Si(100)-(2×1), with one H on each dimer atom, then modified (added HCl: 3.4 per nm²), recoil ejection of SiCl3 from the surface, kick along the outward normal to the group SiCl3 as a whole, which has 1 Si-Si bond to the surface and whose Si lies 1.19 Å below the highest atom, 1.18 nm² cell at 0 K, one trajectory after a recoil of 4.373 eV; r2SCAN molecular dynamics; Δz(SiCl3, t = 20.59 fs) 0.5 Å; Δz(SiCl3, t = 44.79 fs) 1.02 Å; Δz(SiCl3, t = 73.39 fs) 1.52 Å; Δz(SiCl3, t = 112.99 fs) 2.00 Å; Δz(SiCl3, t = 189.99 fs) 2.50 Å